{"formula": "Sr2ZnPBi", "sg": "P2_1/m", "xc": "r²SCAN", "calculated band gap [eV]": 0.6}
{"formula": "Ba2UCuO6", "sg": "I4/m", "xc": "HSE", "calculated band gap [eV]": 3.1}
{"formula": "rock-salt ZnS", "sg": "Fm-3m", "xc": "HSE", "calculated band gap [eV]": 0.7, "experimental value": "ZnS (zinc blende, F-43m): band gap 3.68 eV (direct, bulk)"}
{"formula": "Ni3FeS4", "sg": "I-42m", "xc": "GGA-PBEsol", "calculated band gap [eV]": 0.0}
{"formula": "Sr5CaLi4", "sg": "P4/mmm", "xc": "GGA-PBEsol", "calculated band gap [eV]": 0.0}
{"formula": "CoSi", "sg": "C2/m", "xc": "HSE", "calculated band gap [eV]": 0.0}
{"formula": "In3GaAl2P6", "sg": "C222", "xc": "evGW@r2SCAN", "calculated band gap [eV]": 2.2}
{"formula": "TiGeO4", "sg": "Cm", "xc": "DD-r2SCANH", "calculated band gap [eV]": 4.8}